Computed values

NbMo₂Rh in Ama2
functional: vdW-DF-cx
average DOS within approximately ±0.2 eV of the Fermi level: 1.218 states/eV per atom

TiTaNb₂Mo₄ in R3̄m, lattice parameters set to TiTaW₂Mo₄ values
functional: r2SCAN+rVV10
average DOS within approximately ±0.2 eV of the Fermi level: 0.875 states/eV per atom

Ge₃Si₂C in I4̄m2
functional: LDA
average DOS within approximately ±0.2 eV of the Fermi level: 0.054 states/eV per atom
VRH shear modulus G: 65.02 GPa
E_Hill: 159.6 GPa
elastic stiffness constant C11: 182.1 GPa
elastic stiffness constant C12: 41.92 GPa
elastic stiffness constant C13: 63.28 GPa

Heusler MnCo₂Sb in Fm3̄m
functional: HSEsol
average DOS within approximately ±0.2 eV of the Fermi level: 0.161 states/eV per atom
spin polarization near the Fermi level: 78.12 %
maximum atom-resolved spin moment: 3.816 μB

Rh₅Zn in P4/mmm
functional: r2SCAN
average DOS within approximately ±0.2 eV of the Fermi level: 1.210 states/eV per atom

Zr₂Nb₂CO₃ in Cmmm
functional: r2SCAN
average DOS within approximately ±0.2 eV of the Fermi level: 0.363 states/eV per atom

LaZr₂Zn in P4/mmm
functional: optB88-vdW
average DOS within approximately ±0.2 eV of the Fermi level: 0.727 states/eV per atom
⟨v_F⟩: 3.349 10⁵ m/s

SrRhSb in P6₃/mmc
functional: PBEsol
average DOS within approximately ±0.2 eV of the Fermi level: 0.853 states/eV per atom
ħω_p (directional average): 4.432 eV
unscreened plasma energy in the basal plane: 5.150 eV
intraband plasma frequency ω_p (E ∥ c): 2.425 eV
product of resistivity and electron mean free path, averaged over directions: 14.71 10⁻¹⁶ Ω m²
ab-plane ρ × λ: 11.68 10⁻¹⁶ Ω m²

CdZr₃N in Pmmm
functional: GAM
average DOS within approximately ±0.2 eV of the Fermi level: 0.622 states/eV per atom

HfZr3C in Pm-3m
functional: r2SCAN
average DOS within approximately ±0.2 eV of the Fermi level: 1.129 states/eV per atom
VRH shear modulus G: 61.49 GPa
E_Hill: 159.9 GPa
elastic stiffness constant C11: 211.2 GPa
elastic stiffness constant C12: 94.89 GPa
elastic stiffness constant C44: 63.79 GPa

Mn3FeAl4 in P4/mmm
functional: v2-sregTM
average DOS within approximately ±0.2 eV of the Fermi level: 0.577 states/eV per atom
spin polarization near the Fermi level: -52.20 %
maximum atom-resolved spin moment: 2.081 μB

WRu2Ag in Cmcm
functional: r2SCAN
average DOS within approximately ±0.2 eV of the Fermi level: 0.961 states/eV per atom

TiGaSi in Cmcm, [010] axis strained uniaxially by +1.6%
functional: HSE06
average DOS within approximately ±0.2 eV of the Fermi level: 0.368 states/eV per atom
strain-induced change in total energy: 2.019 meV/atom
longitudinal stress in uniaxial tension (+) or compression (−): 2.561 GPa

HfZnNiAl in F-43m
functional: LDA
average DOS within approximately ±0.2 eV of the Fermi level: 0.360 states/eV per atom
⟨v_F⟩: 6.132 10⁵ m/s

Hf2ZrRh in P4/mmm
functional: SG4
average DOS within approximately ±0.2 eV of the Fermi level: 0.905 states/eV per atom
⟨v_F⟩: 3.558 10⁵ m/s
VRH shear modulus G: 56.07 GPa
E_Hill: 147.6 GPa
elastic stiffness constant C11: 203.2 GPa
elastic stiffness constant C12: 119.2 GPa

Pt8Sn in I4/mmm
functional: LDA
average DOS within approximately ±0.2 eV of the Fermi level: 1.024 states/eV per atom

Zr5AlC2 in P-6m2
functional: WC
average DOS within approximately ±0.2 eV of the Fermi level: 0.445 states/eV per atom

MoZn2Al in P4/mmm, +4.5% shear strain between [100] and [001]
functional: r2SCAN+rVV10
average DOS within approximately ±0.2 eV of the Fermi level: 0.547 states/eV per atom
⟨v_F⟩: 3.796 10⁵ m/s
strain-induced change in total energy: 10.19 meV/atom
tangential stress: 5.080 GPa

Cu₆BSn₂ in Fm3̄m
functional: AM05
remark: doubtful
average DOS within approximately ±0.2 eV of the Fermi level: 0.343 states/eV per atom

HfPtNi₂ in P4/mmm
functional: HSE06
average DOS within approximately ±0.2 eV of the Fermi level: 0.199 states/eV per atom
⟨v_F⟩: 3.488 10⁵ m/s
VRH shear modulus G: 100.2 GPa
E_Hill: 259.5 GPa
elastic stiffness constant C11: 339.0 GPa
elastic stiffness constant C12: 156.0 GPa

Ti₄IrAu in P4/mmm, lattice parameters set to Ti₄IrCu values
functional: LDA
average DOS within approximately ±0.2 eV of the Fermi level: 0.495 states/eV per atom

Sc₂ZrTe₄ in Cmmm
functional: HSE12
average DOS within approximately ±0.2 eV of the Fermi level: 0.437 states/eV per atom

Hf2PdIr in Fm-3m, on the lattice of Hf2MnIr
functional: r2SCAN+rVV10
average DOS within approximately ±0.2 eV of the Fermi level: 0.685 states/eV per atom

Ga₂PSb in P3m1, [11̄00] axis strained uniaxially by -1%
functional: optB88-vdW
average DOS within approximately ±0.2 eV of the Fermi level: 0.040 states/eV per atom